Simulation summary

crystal  symmetry  system  method  strain energy per atom [meV atom⁻¹]  uniaxial stress (tension positive) [GPa]
Al1 N5 Sc2 Y2  #160  +2% uniaxial strain along [1-100], other dimensions held  PET-OMAD-S+D3(BJ) (machine-learned potential)  5.102  6.960
Al1 As2 In3 Sb2  #25  +1% uniaxial strain along [010]  PET-OMAD-S (machine-learned potential)  0.556  0.587